Simulation summary

Q: What does MACE-MPA-0 (machine-learned potential) give for triclinic Ge2BiSbTe5 (space group P1) (P1 order with 44% unlike pairs)?
A: The volume per atom is 33.2 Å³ per atom.

Task: estimate the PBE result for trigonal AlNbTiC (space group P-3m1) (-0.75% biaxial strain in the (0001) plane).
Answer: density of states within about 0.2 eV of the Fermi energy 0.295 states/eV per atom

Task: estimate the rVV10 result for Ge2ScGaTe5 (space group P3m1) (at 3 GPa).
Answer: density of states at the Fermi energy 0.413 states/eV per atom

Task: estimate the revTPSS result for a free-standing 2D crystal of ordered Sb2Se1.5Te1.5 (remark: doubtful).
Answer: ionization potential (IP) 5.02 eV